Computed values

At the DFT (r2SCAN) level, Mn3Fe2 [R-3m] shows a plasma frequency ωp of 3.75 eV, a Fermi velocity vF (rms) of 3.16 ×10⁵ m/s, a resistivity–mean free path product (ρλ) of 12.3 ×10⁻¹⁶ Ω m², a minimum plasma frequency of 2.09 eV, a maximum plasma energy ħω_p of 4.34 eV and a resistivity scaling figure of merit ρλ for the best axis of 9.22 ×10⁻¹⁶ Ω m².
At the r²SCAN+rVV10 shifted to the HSE06 gap level, orthorhombic TlOBr [Pmmn] shows a refractive index extrapolated to infinite wavelength of 2.27, an ε_inf of 5.17, a real part of the complex refractive index at 589 nm of 2.56, a Δn (long-wavelength limit) of 0.179, a birefringence at 589 nm of 0.310 and an absorption threshold for vertical transitions at α = 1 μm⁻¹ of 1.90 eV.